First-principles data

formula, space group, case, method, remark, result
rhombohedral KCrSeTe, "R3m, No. 160", "neutral vacancy on the selenium sublattice, 28-atom cell", HSE06, doubtful, calculated max. energy gap near EF 0.558 eV
TaV2N, C2/m, "(001) surface, 8.4 Å film", AM05, -, work function φ 2.88 eV
cubic CaSiO3 perovskite, Pm-3m, "Fe substituting for Si, 1 in 8", HSE06, "doubtful: the run may have ended in a false, metastable or unconverged electronic or spin state", calculated max. energy gap near EF 2.852 eV; calculated E_gap (HOMO-LUMO) 1.844 eV; net μ_spin per cell 2 Bohr magnetons; largest single-site spin moment (m_max) 1.836 Bohr magnetons
trigonal NaBa3Ru2O9, "P-3m1, No. 164", "neutral sodium self-interstitial, 30-atom cell", r²SCAN+SOC, -, electronic density of states near the Fermi level (within about 0.4 eV) 0.575 states/eV per atom